compound  system  functional  remark  Ea(molecular desorption, 250 °C) in the Arrhenius rate law [eV]  base-10 logarithm of the rate constant for desorption of the intact molecule in s⁻¹ at 150 °C  base-10 logarithm of the rate constant for desorption of the intact molecule in s⁻¹ at 250 °C  base-10 logarithm of the rate constant for desorption of the intact molecule in s⁻¹ at 350 °C
amorphous SiO2 with 4.1 OH per nm²  dichlorobis(cyclopentadienyl)hafnium adsorbed on a full inhibitor layer of bis(dimethylamino)dimethylsilane (bound by SiMe2(NMe2)2 + H* → SiC4H12N* + C2H7N; 2.1 per nm²), 1.45 nm² cell  transition-state theory on optB88-vdW//r2SCAN+rVV10  not checked against measurements; one patch of a glass that a learned potential made; the slab has a lower form; with estimated vibrations  1.05  5.1  7.5  9.1